Simulation summary

ordered PtBr0.5Cl2.5I [No. 8] was studied in DFT-LDA (remark: doubtful: it includes the strain energy of another functional's geometry), where its ΔH_mix relative to PtCl3I (C2/m) and PtBr3I (C2/m) equals -2.45 meV/atom.